Simulation summary

According to DFT-r2SCAN, AlNiLaMg in No. 36 has an average DOS within approximately ±0.2 eV of the Fermi level of 0.369 states/eV per atom.
According to DFT-r2SCAN, elemental iron (Fe) in No. 191 (remark: doubtful: it relaxed to a cell whose proportions differ from the given one's by over 8%) has an average DOS within approximately ±0.2 eV of the Fermi level of 0.666 states/eV per atom, a mean carrier speed at the Fermi energy of 4.471 10⁵ m/s, a spin polarization near the Fermi level of -60.96 % and a maximum site-projected spin moment of 2.896 μ_B. Measurements on Fe (fcc, Fm-3m) find an ordered moment of 0.7 μB (for Fe, metastable fcc phase).
At the WC level, the (110) surface of PdAu8 in I4/mmm (12.2 Å film) (remark: doubtful) shows an average DOS within approximately ±0.2 eV of the Fermi level of 0.269 states/eV per atom.
According to BLYP, the (100) facet of Pt4BaSi4 in No. 87 (film thickness 8.4 Å) has an average DOS within approximately ±0.2 eV of the Fermi level of 0.316 states/eV per atom.
According to mBEEF, Al2Ni2Co in No. 139 (remark: doubtful) has an average DOS within approximately ±0.2 eV of the Fermi level of 0.468 states/eV per atom.
According to r2SCAN+SOC, the (010) surface of TaRuSi in P21/m (5.6 Å film) has an average DOS within approximately ±0.2 eV of the Fermi level of 0.734 states/eV per atom.
At the DFT-r2SCAN level, MgCu5 in R32 shows an average DOS within approximately ±0.2 eV of the Fermi level of 0.289 states/eV per atom.
According to DFT (LDA), the (001) facet of CuNi in No. 12 (film thickness 15.4 Å) has an average DOS within approximately ±0.2 eV of the Fermi level of 1.150 states/eV per atom, a spin polarization near the Fermi level of -28.72 % and a maximum site-projected spin moment of 0.230 μ_B.
At the DFT-PBEsol level, the (010) surface of MgSc6Cu5 in Cmmm (13.8 Å film) shows an average DOS within approximately ±0.2 eV of the Fermi level of 0.806 states/eV per atom.
At the BEEF-vdW level, the (10-10) surface of BaRh2In in R-3m (8.0 Å film) shows an average DOS within approximately ±0.2 eV of the Fermi level of 0.710 states/eV per atom.
According to DFT-HSE06, the (111) surface of Sc6Si2C in Fm-3m (20.0 Å film) has an average DOS within approximately ±0.2 eV of the Fermi level of 0.744 states/eV per atom.
According to HISS, Au4BaAs2 in No. 12 has an average DOS within approximately ±0.2 eV of the Fermi level of 0.179 states/eV per atom.
At the r2SCAN+D3(BJ) level, AuRh2La2 in No. 127 shows an average DOS within approximately ±0.2 eV of the Fermi level of 0.579 states/eV per atom.
According to DFT-HSE06, the (10-10) facet of Ru6Nb2TaTi3 in No. 164 (film thickness 3.8 Å) (remark: doubtful) has an average DOS within approximately ±0.2 eV of the Fermi level of 0.662 states/eV per atom.
At the DFT-HSE06 level, the (110) facet of Pd2ScLa in No. 123 (film thickness 7.2 Å) shows an average DOS within approximately ±0.2 eV of the Fermi level of 0.544 states/eV per atom.
According to WC, a (010)-oriented film of Sn6Mg5Ca (t_film ≈ 14 Å, surface ∥ parent {110}_tet, Zn replacing the outermost Mg) (remark: doubtful) has an average DOS within approximately ±0.2 eV of the Fermi level of 0.415 states/eV per atom.
According to DFT-r2SCAN, the (110) facet of RuMnCrSb in No. 216 (film thickness 8.6 Å) has an average DOS within approximately ±0.2 eV of the Fermi level of 0.387 states/eV per atom, a spin polarization near the Fermi level of 84.76 % and a maximum site-projected spin moment of 3.957 μ_B.
At the DFT (LDA) level, SrPdAuSi2 in I-4m2 shows an average DOS within approximately ±0.2 eV of the Fermi level of 0.453 states/eV per atom.
According to DFT (LDA), a (001)-oriented film of Nb2Ta (around 10 angstroms thick, outermost niobium swapped out for nickel) has an average DOS within approximately ±0.2 eV of the Fermi level of 1.140 states/eV per atom.
According to DFT-r2SCAN, the (111) surface of Nb2Ru6B in Fm-3m (4.5 Å film) has an average DOS within approximately ±0.2 eV of the Fermi level of 1.275 states/eV per atom.
At the HSE12 level, the (001) facet of AgMgF4 in No. 14 (film thickness 8.1 Å) shows an average DOS within approximately ±0.2 eV of the Fermi level of 0.307 states/eV per atom.
At the HSEsol level, the (110) facet of Ir5Ta4Hf in No. 123 (film thickness 6.1 Å) shows an average DOS within approximately ±0.2 eV of the Fermi level of 0.628 states/eV per atom.
According to DFT-r2SCAN, a (111)-oriented film of GaMg3 (around 12 angstroms thick, outermost gallium swapped out for aluminum) (remark: doubtful) has an average DOS within approximately ±0.2 eV of the Fermi level of 0.345 states/eV per atom.
According to DFT-PBEsol, the (010) facet of NiTaGe in No. 62 (film thickness 7.5 Å) has an average DOS within approximately ±0.2 eV of the Fermi level of 0.814 states/eV per atom.
At the DFT-r2SCAN level, the (110) facet of Pd3Hf5 in No. 123 (film thickness 6.9 Å) shows an average DOS within approximately ±0.2 eV of the Fermi level of 1.065 states/eV per atom.
According to r2SCAN+D3(BJ), a freestanding sheet of ordered PtSe1.5Te0.5 in No. 11 (3 layers thick) has an average DOS within approximately ±0.2 eV of the Fermi level of 0.228 states/eV per atom.
According to DFT-PBEsol, the (0001) facet of Sc3YMg3 in No. 176 (film thickness 7.8 Å) has an average DOS within approximately ±0.2 eV of the Fermi level of 1.898 states/eV per atom.
According to DFT (LDA), the (110) facet of In3Sc2 in No. 83 (film thickness 10.0 Å) has an average DOS within approximately ±0.2 eV of the Fermi level of 0.877 states/eV per atom.
According to DFT-HSE06, the (001) surface of TaNb4 in I4/m (8.2 Å film) has an average DOS within approximately ±0.2 eV of the Fermi level of 0.659 states/eV per atom.
According to HSE12s, AuCu2Zn in Pmm2 has an average DOS within approximately ±0.2 eV of the Fermi level of 0.235 states/eV per atom and a mean carrier speed at the Fermi energy of 11.97 10⁵ m/s.
According to vdW-DF2, a (110) film of MgScZr2 (about 9 Å thick, with Cd for the outermost Mg) has an average DOS within approximately ±0.2 eV of the Fermi level of 1.373 states/eV per atom.
According to r2SCAN+D3(BJ)-ATM, the (110) facet of ScY2Mg in No. 99 (film thickness 14.9 Å) has an average DOS within approximately ±0.2 eV of the Fermi level of 1.515 states/eV per atom.